Simulation summary

- Ti$_9$S$_{10}$ (Cm): r2SCAN meta-GGA enthalpy of formation -1.60 eV atom⁻¹
- CaW$_4$Ru$_{45}$Os$_6$ (P3m1): r2SCAN meta-GGA enthalpy of formation 0.01 eV atom⁻¹
- Ga$_2$Al$_7$As$_9$ (P31m): r2SCAN+rVV10 enthalpy of formation -0.57 eV atom⁻¹
- Li$_4$Mg$_2$GeSi$_3$Te$_4$S$_8$ (P1): r2SCAN meta-GGA enthalpy of formation -0.94 eV atom⁻¹
- Ni$_2$CuGe$_3$ (Cmmm): r2SCAN meta-GGA enthalpy of formation -0.04 eV atom⁻¹
- PbSnP$_4$N$_8$ (Pc): r2SCAN+rVV10 enthalpy of formation -0.52 eV atom⁻¹
- SrZn2As2 (P-3m1): r2SCAN+rVV10 enthalpy of formation -0.81 eV atom⁻¹
- Cd2TiGeO6 (P21/c): r2SCAN meta-GGA enthalpy of formation -2.05 eV atom⁻¹
- Nd$_3$Cu$_3$Sb$_4$ (I-43d): r2SCAN+rVV10 enthalpy of formation -0.90 eV atom⁻¹
- Bi$_3$O$_4$(NO$_3$)$_2$ (P2): optB86b-vdW enthalpy of formation -0.88 eV atom⁻¹
- Ca$_7$Mn$_{16}$BeAs$_{16}$ (Pm): r2SCAN meta-GGA enthalpy of formation -0.83 eV atom⁻¹
- NiCuH (P4/mmm): r2SCAN meta-GGA enthalpy of formation 0.00 eV atom⁻¹